Calculated properties

Calculations on a Ga atom (bonded to 4 O; 3.50 Å from the defect) at interstitial H (charge -1; as H on metal; nearest metals Ga at 1.6 Å, Ga at 2.1 Å, In at 3.1 Å, Ga at 3.3 Å and Ga at 3.4 Å) in amorphous In-Ga-Zn-O (In:Ga:Zn = 1:4:1) with DFT (r2SCAN) (remark: not checked against measurements; a learned potential made the glass; usually not the lowest form at this charge; includes a lasting rearrangement of the glass; without the cell's charged background, about 0.2 eV higher per unit of positive charge; with the core hole its sign may differ) yield an initial-state Ga 1s binding-energy shift (relative to its element's mean in the defect-free film) of 0.21 eV and an initial-state Ga 1s binding-energy shift (relative to the same atom without the defect) of 0.06 eV. Calculations on a Ga atom (bonded to 4 O; 3.70 Å from the defect) at interstitial H (charge -1; as H on metal; nearest metals Ga at 1.6 Å, Zn at 1.8 Å, Zn at 3.0 Å, Ga at 3.4 Å and Ga at 3.4 Å) in gallium zinc oxide (amorphous, 2 Ga per 1 Zn) with DFT (r2SCAN) (remark: not checked against measurements; a learned potential made the glass; usually not the lowest form at this charge; without the cell's charged background, about 0.2 eV higher per unit of positive charge; with the core hole its sign may differ) yield an initial-state Ga 1s binding-energy shift (relative to its element's mean in the defect-free film) of 0.01 eV and an initial-state Ga 1s binding-energy shift (relative to the same atom without the defect) of 0.03 eV.